DFT results

VTi15S32 (C2/m) was studied in r2SCANh (remark: the magnetic order is undecided), where its maximum magnetic moment on an individual atom equals 0.96 μB and its magnetization equals 0.01 T. Al2W3Si4 (C2) was studied in r²SCAN, where its net magnetization equals 0.00 μB/atom. titanium(III) nitride (temperature: 300, grain: 5) was studied in Boltzmann equation in r2SCAN, where its average phonon broadening relative to mode frequency at 300 K from the BTE with the r2SCAN functional equals 1.28 % and its proportion of κL due to wave-like phonon tunnelling at 300 K (Boltzmann equation, r2SCAN) equals 0.17 %. A neutral Ag vacancy in CaAg2S2 (P-3m1) was studied in r²SCAN, where its change in total cell magnetization due to one vacancy equals 0.00 μB. Interstitial Si in Ni4ZrHf2Si4 (Immm) was studied in r²SCAN, where its partial atomic volume of a single added Si atom equals 17.9 Å3 and its net cell magnetic moment change ΔM for one added Si atom equals 0.00 μB. the (40-1) Ni3Fe7 surface (C2/m) was studied in r²SCAN, where its surface formation energy equals 2.35 J/m^2. Within r2SCAN+U, WY3O7 (Cmcm) is found to have a heat of formation of -3.46 eV/atom. Within r²SCAN, a neutral Zn monovacancy in Zn15Ag2K2 (R-3m) (under zinc-rich conditions) is found to have a defect formation enthalpy ΔHf of 0.49 eV. Within the study of doping limits (r2SCAN, against HSE06's band edges), Zr3WN6 (Ia-3) is found to have an n-type Fermi-level limit below EC of 0.87 eV. the (111) ZrLiGe surface (P4/nmm) was studied in r²SCAN, where its vacuum work function equals 4.16 eV. Within an optimally tuned hybrid (PBE-based, with a spin-orbit correction), Be2MgTe3 (Cmc2_1) is found to have a calculated Eg^dir − Eg (optimally tuned hybrid) of 0.22 eV. Within the study of a defect (r2SCAN, against HSE06's band edges), Li on Zn's site in CdZnS2 (P-4m2) is found to have an impurity formation energy for a Fermi level at the center of the band gap of 0.13 eV.